Simulation summary

Crystal, Symmetry, System, Theory, Result
BaRhPd2Ga4, R-3m, "neutral interstitial barium, 32-site supercell", r2SCAN+SOC, electronic density of states near the Fermi level (within about 0.4 eV) 0.380 states/eV per atom
FeCoNiAl, F-43m, "neutral cobalt antisite on the aluminum site, 32-site supercell", rMS-RPBEl, electronic density of states near the Fermi level (within about 0.4 eV) 0.700 states/eV per atom; spin polarisation of the electronic states near the Fermi level -52.50 %; largest local magnetic moment (spin contribution) 2.981 Bohr magnetons
Mg9In2Al, P4/mmm, -, PBEsol, electronic density of states near the Fermi level (within about 0.4 eV) 0.399 states/eV per atom
L12 Fe3Pt, Pm-3m, "silver-for-iron substitution, 1/24 substitution", MS1, electronic density of states near the Fermi level (within about 0.4 eV) 0.829 states/eV per atom; spin polarisation of the electronic states near the Fermi level -58.47 %; largest local magnetic moment (spin contribution) 2.984 Bohr magnetons